Calculated properties

PBEsol predicts that beta-Ge3N4 (P63/m, hexagonal) (starting from the P63 structure) has a volume per atom of 12.6 A^3/atom.